DFT results

## amorphous InGaZnO4 of low density (4.75 g/cm³), In atom (bonded to 5 O; 2.51 Å from the defect) at interstitial H (charge -1; as a hydroxyl; nearest metals Ga at 2.4 Å, In at 2.5 Å, Zn at 2.7 Å, In at 2.9 Å and In at 3.0 Å)
r²SCAN results
remark: not checked against measurements; a learned potential made the glass; metals trap two of the electrons, and in HSE06 such forms are almost never as stable as charge +1; without the cell's charged background, about 0.2 eV higher per unit of positive charge; with the core hole its sign may differ
initial-state In 1s core-level binding energy shift relative to the In average in the defect-free film: -0.21 eV
initial-state In 1s core-level shift (CLS) from the same atom's binding energy in the pristine structure: 0.14 eV